Computed values

- O2 adsorbed on fluorinated wurtzite ZnO(0001), with 5.6 bridging F per nm², coverage 0.92 per nm², intact: r²SCAN+rVV10 (remark: the slab has an unscreened polarization field) slab deformation energy 0.00 eV, distortion energy of the adsorbate, E$_{dist}$,ads 0.00 eV, interaction energy of adsorbate and substrate frozen in their adsorbed geometries -0.27 eV, dispersion component of the adsorption energy from the nonlocal correlation functional -0.13 eV, change in zero-point vibrational energy on adsorption 0.02 eV, top harmonic vibrational wavenumber of the adsorbate 1590 1/cm
- alpha-quartz SiO$_2$, P at the Si position neighboring C at the O position, μ$_{tot}$(q = 0) = 1 μB, μ$_{tot}$(q = -1) = 0 μB: DD-r²SCAN (remark: such values missed their lab check) PL FWHM (0 K, electron capture, initial charge 0) 0.69 eV, emission FWHM at 0 K for hole capture in charge state -1 0.70 eV
- the reaction MoOF4* → MoF4* + O* on Mo(110) precovered with 14.3 Zn per nm², 1.12 nm² cell: rev-vdW-DF2 (remark: DFT didn't follow the whole path) d$_{TS}$(Mo-O), breaking bond 3.10 Å, imaginary frequency of the transition state (magnitude, rigid slab) 23 1/cm, net adsorbate charge at the transition state from Bader analysis -1.72 e, ΔZPE‡ (forward) -0.02 eV
- amorphous indium-gallium oxide (2:1 In:Ga), In atom (bonded to 5 O at 2.10 to 2.24 Å), melt-quench model no. 8, without defects: LAK on r²SCAN geometries (remark: such values missed their lab check, which had only other elements; a learned potential made the glass) quadrupole coupling constant C_Q of ¹¹⁵In 268 MHz